BaPdS2O (space group Cmcm)
functional: MACE-MPA-0 (machine-learned potential)
lowest optical phonon at the zone centre (negative if imaginary): -62.70 cm⁻¹

LaAuPb (space group P63mc)
functional: DFT-PBEsol
lowest optical phonon at the zone centre (negative if imaginary): 56.03 cm⁻¹

C9H8BrNO (space group P-1), at 8 GPa
functional: r²SCAN+D3(BJ)
lowest optical phonon at the zone centre (negative if imaginary): 82.37 cm⁻¹

C3H20N4O10 (space group Fmm2), at 4 GPa
functional: r²SCAN+D3(BJ)
lowest optical phonon at the zone centre (negative if imaginary): 66.55 cm⁻¹

V2FeIr9 (space group P4/mmm)
functional: DFT-PBEsol
remark: not the ground state
lowest optical phonon at the zone centre (negative if imaginary): 86.53 cm⁻¹

TaW6Co (space group P4/mmm)
functional: hybrid DFT (HSE06)
lowest optical phonon at the zone centre (negative if imaginary): 121.1 cm⁻¹

barium yttrium niobate (Ba2YNbO6) (space group Fm-3m), +0.8% biaxial strain in the (001) plane
functional: DFT-PBEsol
lowest optical phonon at the zone centre (negative if imaginary): -101.2 cm⁻¹

Sc2ZrCo3 (space group P4/mmm)
functional: DFT (LDA)
remark: doubtful
lowest optical phonon at the zone centre (negative if imaginary): 90.06 cm⁻¹

Cu7Pb (space group Fm-3m)
functional: SevenNet-0 (machine-learned potential)
lowest optical phonon at the zone centre (negative if imaginary): 34.34 cm⁻¹

Sc12AlSn3 (space group P4/mmm)
functional: MACE-MPA-0 (machine-learned potential)
lowest optical phonon at the zone centre (negative if imaginary): 57.69 cm⁻¹

SrCu2NiF8 (space group P2/m)
functional: MACE-MPA-0 (machine-learned potential)
remark: not the ground state; doubtful
lowest optical phonon at the zone centre (negative if imaginary): -183.4 cm⁻¹

BaSiN2 (space group I-42d)
functional: MACE-MPA-0 (machine-learned potential)
lowest optical phonon at the zone centre (negative if imaginary): 84.61 cm⁻¹

Y5C (space group R-3m)
functional: MACE-MPA-0 (machine-learned potential)
lowest optical phonon at the zone centre (negative if imaginary): 36.15 cm⁻¹

NiMo5 (space group Cmmm)
functional: hybrid DFT (HSE06)
lowest optical phonon at the zone centre (negative if imaginary): 47.81 cm⁻¹

La4Ni3PdO10 (space group P-1)
functional: PET-OMat-S (machine-learned potential)
lowest optical phonon at the zone centre (negative if imaginary): 63.27 cm⁻¹

dipalladium silicide (Pd2Si) (space group Fm-3m)
functional: optB86b-vdW
lowest optical phonon at the zone centre (negative if imaginary): 186.4 cm⁻¹

MoSiC2 (space group P-4m2)
functional: SevenNet-0 (machine-learned potential)
lowest optical phonon at the zone centre (negative if imaginary): 160.5 cm⁻¹

Sb2AlNAs2 (space group P-3m1)
functional: DFT-PBEsol
lowest optical phonon at the zone centre (negative if imaginary): -179.1 cm⁻¹

Sr3Fe2CuO8 (space group Pmmm)
functional: CHGNet 0.3.0 (machine-learned potential)
lowest optical phonon at the zone centre (negative if imaginary): -154.2 cm⁻¹

NiCu8In5 (space group Amm2)
functional: MACE-MPA-0 (machine-learned potential)
lowest optical phonon at the zone centre (negative if imaginary): 25.82 cm⁻¹

Au2CuSb4 (space group R-3m)
functional: PET-OMat-S (machine-learned potential)
lowest optical phonon at the zone centre (negative if imaginary): 11.33 cm⁻¹

Ta3SiC (space group Cmcm)
functional: DFT-PBEsol
lowest optical phonon at the zone centre (negative if imaginary): 97.58 cm⁻¹

MoAl8 (space group I4/mmm)
functional: SevenNet-0 (machine-learned potential)
remark: doubtful: it relaxed to a cell whose proportions differ from the given one's by over 8%
lowest optical phonon at the zone centre (negative if imaginary): 82.23 cm⁻¹

MgPbSnTe3 (space group P3m1)
functional: MACE-MPA-0 (machine-learned potential)
lowest optical phonon at the zone centre (negative if imaginary): 41.62 cm⁻¹